DFT results

We ran dielectric-dependent PBE0 on Be0.8Y0.2O1.1 on top of GaAs (remark: a learned potential made the glass; this method failed its lab check) and found that its theoretical insulator band gap is 7.225 eV.
We ran dielectric-dependent PBE0 on amorphous Zn0.8Ta0.2O1.3 on InSb (remark: a learned potential made the glass; this method failed its lab check) and found that its theoretical insulator band gap is 4.266 eV.
When Sr0.7Sc0.3O1.15 on top of 4H-SiC is calculated with dielectric-dependent PBE0 (remark: a learned potential made the glass), the theoretical insulator band gap is 4.804 eV.
When Si0.6Zn0.4O0.97N0.42 on top of GaN is calculated with dielectric-dependent PBE0 (remark: a learned potential made the glass), the theoretical insulator band gap is 5.365 eV.
When SrO on top of GaP is calculated with dielectric-dependent PBE0 (remark: a learned potential made the glass; this method failed its lab check), the theoretical insulator band gap is 4.125 eV.
When Al0.5Si0.5N1.17 on top of MoTe2 monolayer is calculated with dielectric-dependent PBE0 (remark: a learned potential made the glass; this method failed its lab check), the theoretical insulator band gap is 4.263 eV.
We ran dielectric-dependent PBE0 on Mg0.7Tb0.3O1.15 on top of GaN (remark: a learned potential made the glass; 4f levels left out) and found that its theoretical insulator band gap is 5.495 eV.
We ran dielectric-dependent PBE0 on Hf0.5Sr0.5O1.09N0.27 on top of 4H-SiC (remark: a learned potential made the glass) and found that its theoretical insulator band gap is 4.159 eV.
We ran dielectric-dependent PBE0 on amorphous Ti0.8Y0.2O1.9 on monolayer WSe2 (remark: a learned potential made the glass; this method failed its lab check) and found that its theoretical insulator band gap is 4.925 eV.
We ran dielectric-dependent PBE0 on Sc0.6Zr0.4O1.7 on top of Si (remark: a learned potential made the glass; this method failed its lab check) and found that its theoretical insulator band gap is 5.636 eV.
When Ta0.8Mg0.2O2.2 on top of GaN is calculated with dielectric-dependent PBE0 (remark: a learned potential made the glass), the theoretical insulator band gap is 5.910 eV.
When amorphous Ta2Ti2O9 on 4H-SiC is calculated with dielectric-dependent PBE0 (remark: a learned potential made the glass), the theoretical insulator band gap is 5.153 eV.
We ran dielectric-dependent PBE0 on Sm0.6Ga0.4O1.5 on top of 4H-SiC (remark: a learned potential made the glass; 4f levels left out) and found that its theoretical insulator band gap is 5.305 eV.
We ran dielectric-dependent PBE0 on amorphous Al1O1.29N0.14 on monolayer MoSe2 (remark: a learned potential made the glass; this method failed its lab check) and found that its theoretical insulator band gap is 6.480 eV.
When Hf0.8Pr0.2O1.9 on top of GaN is calculated with dielectric-dependent PBE0 (remark: a learned potential made the glass; 4f levels left out), the theoretical insulator band gap is 6.100 eV.
When Hf0.6Si0.4O1.22N0.52 on top of 4H-SiC is calculated with dielectric-dependent PBE0 (remark: a learned potential made the glass), the theoretical insulator band gap is 5.153 eV.
We ran dielectric-dependent PBE0 on amorphous Ti0.6Ca0.4O1.6 on monolayer WSe2 (remark: a learned potential made the glass; this method failed its lab check) and found that its theoretical insulator band gap is 5.488 eV.
We ran dielectric-dependent PBE0 on amorphous Si0.7Ta0.3O2.15 on InP (remark: a learned potential made the glass; this method failed its lab check) and found that its theoretical insulator band gap is 8.035 eV.
When Ta0.8Y0.2O1.4N0.6 on top of GaN is calculated with dielectric-dependent PBE0 (remark: a learned potential made the glass), the theoretical insulator band gap is 3.987 eV.
We ran dielectric-dependent PBE0 on Nd0.8Ti0.2O1.6 on top of Si (remark: a learned potential made the glass; this method failed its lab check; 4f levels left out) and found that its theoretical insulator band gap is 5.161 eV.
When Y2O3 on top of MoTe2 monolayer is calculated with dielectric-dependent PBE0 (remark: a learned potential made the glass; this method failed its lab check), the theoretical insulator band gap is 5.464 eV.
We ran dielectric-dependent PBE0 on amorphous Mg0.8Ga0.2O1.1 on monolayer WSe2 (remark: a learned potential made the glass; this method failed its lab check) and found that its theoretical insulator band gap is 5.337 eV.
We ran dielectric-dependent PBE0 on Ge0.5Si0.5O1.22N0.52 on top of 4H-SiC (remark: a learned potential made the glass) and found that its theoretical insulator band gap is 5.422 eV.
When Ga0.5Si0.5O1.5N0.17 on top of 4H-SiC is calculated with dielectric-dependent PBE0 (remark: a learned potential made the glass), the theoretical insulator band gap is 6.356 eV.
We ran dielectric-dependent PBE0 on Nd0.6Al0.4O1.5 on top of InAlAs2 (remark: a learned potential made the glass; this method failed its lab check; 4f levels left out) and found that its theoretical insulator band gap is 5.826 eV.
When amorphous Ba0.6La0.4O1.2 on InGaAs2 is calculated with dielectric-dependent PBE0 (remark: a learned potential made the glass; this method failed its lab check), the theoretical insulator band gap is 4.113 eV.
When amorphous Ti0.6P0.4O2.2 on GaN is calculated with dielectric-dependent PBE0 (remark: a learned potential made the glass), the theoretical insulator band gap is 5.918 eV.
We ran dielectric-dependent PBE0 on Lu2O3 on top of InP (remark: a learned potential made the glass; this method failed its lab check) and found that its theoretical insulator band gap is 5.494 eV.
When Be2Y2O5 on top of MoS2 monolayer is calculated with dielectric-dependent PBE0 (remark: a learned potential made the glass; this method failed its lab check), the theoretical insulator band gap is 6.578 eV.
We ran dielectric-dependent PBE0 on amorphous AlPO4 on SiGe3 (remark: a learned potential made the glass; this method failed its lab check) and found that its theoretical insulator band gap is 9.065 eV.
When Sc0.6Zr0.4O1.24N0.31 on top of GaN is calculated with dielectric-dependent PBE0 (remark: a learned potential made the glass), the theoretical insulator band gap is 4.323 eV.
We ran dielectric-dependent PBE0 on Ge2Sc2O7 on top of 4H-SiC (remark: a learned potential made the glass) and found that its theoretical insulator band gap is 5.991 eV.